HSE06 hybrid DFT predicts that a neutral Br vacancy in CsSrBiBr6 (P312) (27-atom cell) has a largest displacement of a host atom of 0.701 Å.

DFT (PBEsol) predicts that Xe_i (q = 0) in Sr3P2 (strontium phosphide) (P-3m1, No. 164) (30-atom cell) has a largest displacement of a host atom of 0.129 Å.

DFT (PBEsol) gives a neutral In interstitial in Au4In4Bi3Sb (Cm) (36-atom cell) a largest displacement of a host atom of 2.818 Å.

r2SCAN meta-GGA gives a neutral Cd interstitial in ilmenite CdSnO3 (R-3) (40-atom cell) a largest displacement of a host atom of 0.436 Å.

HSE06 hybrid DFT gives a neutral F vacancy in NaBaGaF6 (P312) (27-atom cell) a largest displacement of a host atom of 0.196 Å.

r2SCAN meta-GGA gives a neutral O interstitial in Nb4V2CN5 (P3m1) (48-atom cell) a largest displacement of a host atom of 0.637 Å.

DFT (PBEsol) gives Ag_i (q = 0) in ReAgF6 (R-3, No. 148) (32-atom cell) a largest displacement of a host atom of 0.274 Å.

DFT (PBEsol) gives H_i (q = 0) in LaZrCo10 (Pmmm, No. 47) (24-atom cell) a largest displacement of a host atom of 0.062 Å.